When Cs<sub>3</sub>As<sub>2</sub>Cl<sub>9</sub> in P-3m1 is calculated with r²SCAN+rVV10, the elongation of the equilibrium crystal shape is 1, the flatness of the crystal's equilibrium form is 1.3, the percentage area of the main crystallographic form in the equilibrium habit is 43 %, the Wulff-averaged surface energy is 0.20 J m⁻², the nanoparticle formation energy (size 5 nm) is -1.558 eV/atom and the A({0001})/A<sub>total</sub> from the Wulff construction is 34.7 %.
When Zr<sub>5</sub>As<sub>2</sub>Te<sub>4</sub> in R-3m is calculated with r²SCAN+rVV10, the elongation of the equilibrium crystal shape is 1, the flatness of the crystal's equilibrium form is 4.71, the percentage area of the main crystallographic form in the equilibrium habit is 70 %, the Wulff-averaged surface energy is 0.411 J m⁻², the nanoparticle formation energy (size 5 nm) is -1.047 eV/atom and the degree of sphericity of the equilibrium crystal habit is 0.62.
We ran r²SCAN+rVV10 on PrRb₂Cl₅ in No. 62 and found that its elongation of the equilibrium crystal shape is 1.03, its flatness of the crystal's equilibrium form is 1.077, its percentage area of the main crystallographic form in the equilibrium habit is 26 %, its Wulff-averaged surface energy is 0.31 J m⁻², its nanoparticle formation energy (size 5 nm) is -2.507 eV/atom and its degree of sphericity of the equilibrium crystal habit is 0.94.
When HfTa<sub>2</sub>Se<sub>6</sub> in C2/m is calculated with rev-vdW-DF2, the elongation of the equilibrium crystal shape is 1.08, the flatness of the crystal's equilibrium form is 2.43, the percentage area of the main crystallographic form in the equilibrium habit is 52 %, the Wulff-averaged surface energy is 0.35 J m⁻², the nanoparticle formation energy (size 5 nm) is -0.882 eV/atom and the degree of sphericity of the equilibrium crystal habit is 0.77.